First-principles data

Compound; Space group; Case; Theory; Remark; Result
wurtzite GaN; P6₃mc; H–Mg complex (Hᵢ–Mg_Ga); HSE; -; "binding energy for Fermi energy at the valence band edge (energy cost of separating the pair) 0.89 eV; binding energy for Fermi energy at mid-gap (energy cost of separating the pair) 1.02 eV; binding energy for Fermi energy at the conduction band edge (energy cost of separating the pair) 0.29 eV; binding energy for neutral defects (energy cost of separating the pair) 4.09 eV"
alpha-quartz SiO2; P3221; C on O's site next to F on O's site; HSE; C_O–F_O(0) has rearranged away from the named sites; binding energy for (C_O–F_O) (q = 0) from C_O (q = -1) + F_O (q = +1) (energy cost of separating the pair) 4.23 eV
m-HfO₂; -; Sc–Mg complex (ScHf–MgHf); HSE; the host may rearrange around Mg_Hf(+1); binding energy for (Mg_Hf–Sc_Hf) (q = 0) from Mg_Hf (q = +1) + Sc_Hf (q = -1) (energy cost of separating the pair) 0.68 eV
monoclinic ZrO₂; -; N–Hf complex (NO–HfZr); PBE0; -; "binding energy for (Hf_Zr–N_O) (q = +4) from Hf_Zr (q = 0) + N_O (q = +4) (energy cost of separating the pair) 0.01 eV; binding energy for (Hf_Zr–N_O) (q = +2) from Hf_Zr (q = 0) + N_O (q = +2) (energy cost of separating the pair) 0.04 eV; binding energy for (Hf_Zr–N_O) (q = -1) from Hf_Zr (q = 0) + N_O (q = -1) (energy cost of separating the pair) 0.00 eV"
hexagonal La₂O₃; P-3m1; vacancy–Ge complex (VLa–GeLa); HSE; "some electrons of Ge_La–v_La(-6) may be the host's own; Ge_La–v_La(-6) may not be converged; Ge_La–v_La can rearrange into a lower defect; the host may rearrange around Ge_La–v_La(-6)"; binding energy for Fermi energy at the conduction band edge (energy cost of separating the pair) -0.72 eV
monoclinic Ga₂O₃; -; Li–F complex (LiGa–FO); HSE; -; "binding energy for Fermi level at the host's own trapped hole's level (energy cost of separating the pair) 0.33 eV; binding energy for Fermi energy at mid-gap (energy cost of separating the pair) 1.65 eV; binding energy for Fermi energy at the conduction band edge (energy cost of separating the pair) 1.65 eV; binding energy for neutral defects (energy cost of separating the pair) 4.22 eV"
θ-Al₂O₃; C2/m; vacancy–Mg complex (VAl–MgAl); PBE0; "Mg_Al–v_Al(+2) can rearrange into a lower defect; the host may rearrange around Mg_Al–v_Al(+2); Mg_Al–v_Al can rearrange into a lower defect; the host may rearrange around v_Al(+1)"; binding energy for (Mg_Al–V_Al) (q = +2) from Mg_Al (q = +1) + V_Al (q = +1) (energy cost of separating the pair) 0.69 eV
diamond cubic Si; -; Cl–As complex (Clᵢ–As_Si); HSE; -; "binding energy for Fermi energy at the valence band edge (energy cost of separating the pair) -0.33 eV; binding energy for Fermi energy at mid-gap (energy cost of separating the pair) -0.11 eV; binding energy for Fermi energy at the conduction band edge (energy cost of separating the pair) 0.96 eV; binding energy for neutral defects (energy cost of separating the pair) 0.96 eV"